## ruthenium monophosphide in Immm, No. 71
r2SCAN meta-GGA results
DOS within ~0.2 eV of EF: 0.378 states/eV per atom
⟨vF⟩: 5.695 10⁵ m/s
Voigt–Reuss–Hill shear modulus: 49.37 GPa
Young's modulus (Voigt–Reuss–Hill average): 137.7 GPa
Poisson's ratio from the Hill-averaged bulk and shear moduli: 0.395
vL (polycrystal): 5.935 km/s

## Cu2InO2Se2Y in P4mm, No. 99
HSE06 hybrid DFT results
DOS within ~0.2 eV of EF: 0.101 states/eV per atom